Computed values

| Formula | Space group | System | lab value | Functional | Remark | Result |
|---|---|---|---|---|---|---|
| Ga2MnS2Se2 | P1 | - | - | DFT (r2SCAN) | - | volume per atom 23.5 Å³/atom |
| FeIr4Ni4 | I4/mmm | - | - | MS1 | - | magnetic moment per atom 0.60 μB per atom |
| AgCu2I4 | P-42m | +2% biaxial strain in the (110) plane | - | hybrid DFT (HSE06) | - | density of states within about 0.2 eV of the Fermi energy 0.586 states/eV per atom |
| Zn2CuRu | Fm-3m | - | - | PBEsol+SOC | - | density of states within about 0.2 eV of the Fermi energy 0.314 states/eV per atom; Fermi-surface average of vF 5.942 10⁵ m/s |
| Al3Pd5 | Cmmm | - | - | PET-OMat-S (machine-learned potential) | - | Debye temperature from elastic constants 367.1 K |
| Ta3Ti2W3 | Immm | -1.6% uniaxial strain along [001] | - | EAM (force field) | - | volume per atom 16.9 Å³/atom |
| Al4CoGd2Si2 | I4/mmm | [110], [001] shear strain component = +4.5% | - | DFT-PBEsol | - | magnetic moment per atom 1.58 μB per atom |
| ZnGa2GeO6 | R3 | on the lattice of ZnIn2GeO6 | - | DFT-PBEsol | - | Voigt–Reuss–Hill shear modulus 34.73 GPa; Young's modulus (Voigt–Reuss–Hill average) 72.23 GPa; c11 179.5 GPa; c12 69.01 GPa; c13 -38.50 GPa |
| C40 chromium disilicide | P6222 | uniaxial strain ε = +2% along [11-20] | unstrained CrSi2 (P6222): smallest direct gap = 0.67 eV (optical absorption) | DFT-PBEsol | - | calculated minimum direct band gap 0.477 eV |
| Sn2Ni3Cu3 | Pm | - | - | DFT (r2SCAN) | - | lattice constant a 4.682 Å; cell length b 4.280 Å; c 5.267 Å; crystallographic density Dx 9.504 g cm⁻³; nearest-neighbor distance averaged over all atoms 2.586 Å; conventional unit-cell parameter β 90.47 deg |
| Mo5Cr | C2/m | -0.5% uniaxial strain along [010] | - | DFT (r2SCAN) | - | density of states within about 0.2 eV of the Fermi energy 0.579 states/eV per atom; strain-induced change in total energy 0.510 meV atom⁻¹; uniaxial stress σ (positive in tension) -2.051 GPa |
| Nb2Ta2C5 | Cm | biaxially strained by +1.2% in the (001) plane | - | DFT (r2SCAN) | - | density of states within about 0.2 eV of the Fermi energy 0.364 states/eV per atom; strain-induced change in total energy 5.835 meV atom⁻¹; average of the two in-plane principal stresses (tension taken as positive) 6.377 GPa |
| BiSb5Se6Te3 | P3m1 | - | - | TM | doubtful | mh* (harmonic average over directions) 0.665 mₑ |
| TiSn3TeSe7 | Cm | - | - | r²SCAN+D3(BJ) | - | ΔHf -0.56 eV/atom |
| Au2HgGeS4 | I-42m | - | - | optPBE-vdW | - | volume per atom 24.0 Å³/atom |
| Al5P2Bi3 | Imm2 | - | - | WC | - | calculated energy band gap 0.00 eV |
| GaIn3S4Te2 | Cm | - | - | DFT-PBEsol | - | ΔHf -0.41 eV/atom |
| Cd3SbBr3 | Pm-3m | - | - | N12 | - | optical reflectivity at a wavelength of 589 nm 29.28 %; n at 589 nm 2.869; Im(ñ) at 589 nm 1.121; n at 193 nm 1.387; Im(ñ) at 193 nm 1.169 |
| fcc iridium | - | [110], [001] shear strain component = +4.5% | - | DFT (r2SCAN) | - | density of states within about 0.2 eV of the Fermi energy 0.908 states/eV per atom; Fermi-surface average of vF 7.882 10⁵ m/s; strain-induced change in total energy 25.09 meV atom⁻¹; σ_shear 12.54 GPa |
| Rh5PtCe2B2 | I4/mmm | - | - | PBEsol+SOC | - | magnetic moment per atom 0.09 μB per atom |
| AlGa3As4 | P3m1 | - | - | DFT (r2SCAN) | - | lattice constant a 3.998 Å; c 13.18 Å; crystallographic density Dx 4.877 g cm⁻³; nearest-neighbor distance averaged over all atoms 2.453 Å |
| Au2V | Cmcm | biaxially strained by -1.5% in the (001) plane | - | hybrid DFT (HSE06) | - | magnetic moment per atom 0.00 μB per atom |
| Pt3OsY2Si4 | P-4m2 | biaxially strained by +1.2% in the (001) plane | - | r²SCAN-L | - | density of states within about 0.2 eV of the Fermi energy 0.301 states/eV per atom |
| Sn3ZnBa | I4mm | - | - | hybrid DFT (HSE06) | - | calculated energy band gap 0.00 eV |
| Ba3MoS6 | C2/m | - | - | PET-MAD-S 1.6 (machine-learned potential) | - | lowest zone-centre optic mode frequency (negative when imaginary) -86.82 cm-1 |
| PtBa4 | Pm-3m | - | - | DFT-PBEsol | - | calculated energy band gap 0.00 eV |
| Sb2TeO6 | Ccce | - | - | DFT (r2SCAN) | - | median photon energy of the optical transitions 5.905 eV |
| Ba2SrI6 | P-62m | -1.6% uniaxial strain along [11-20] | - | DD-RSH-CAM | - | calculated energy band gap 4.49 eV |
| Nb4ScZrHf2 | Cm | - | - | DFT-PBEsol | - | ΔHf 0.10 eV/atom |
| WMoN2 | P-6m2 | on the lattice of NbMoN2 | - | PET-OMat-S (machine-learned potential) | doubtful: the result may have an error that comes from the set-up or the analysis | bulk elastic modulus 297 GPa |
| MoVPtS6 | Cm | - | - | PBEsol+DMFT | - | maximum long-time d-shell magnetic moment in the paramagnetic phase 0.216 μB; instantaneous d-shell moment (maximum over sites) 1.781 μB; quasiparticle mass enhancement 1.137 |
| O | P41212 | at 6 GPa | - | rVV10+SOC | - | magnetic moment per atom 0.97 μB per atom |